First-principles data

## gaseous Hf(NMe2)(OMe), name: (dimethylamido)(methoxo)hafnium
B2GP-PLYP-D3(BJ)//ωB97X-D3(BJ) results
remark: not checked against measurements
vertical IE: 6.18 eV
AIE: 5.85 eV

## hexagonal lanthanum(III) oxide, La-site Co (CoLa), in its lowest form at each charge
HSE06 results
remark: not checked against measurements
relaxation volume for q = -1, E<sub>F</sub> at the VBM: -0.9 Å³
defect relaxation volume in charge state -1 at E<sub>F</sub> = E<sub>CBM</sub>: -1.7 Å³

## a free-standing (011) film of 8 cation layers cut from monoclinic (P21/c) ZrO2, with 3 × (O added as a peroxide) on each face per 38 Å² cell
r²SCAN+rVV10 results
remark: not checked against measurements; the k-mesh can miss a band edge
ionisation energy (mean of both faces): 7.08 eV
electron affinity referenced to the mean vacuum level of the two surfaces: 3.41 eV
theoretical bandgap (counting any surface states): 3.68 eV

## gas-phase reaction Se(NEtMe)2 → Se(NEtMe) + NEtMe
a collision-limit estimate on ωB97M(2)//PBE0-D3(BJ) results
remark: not checked against measurements
common logarithm of an upper bound on the high-pressure-limit rate constant in s⁻¹ at 200 °C: 0.4
common logarithm of an upper bound on the high-pressure-limit rate constant in s⁻¹ at 300 °C: 3.9
common logarithm of an upper bound on the high-pressure-limit rate constant in s⁻¹ at 400 °C: 6.3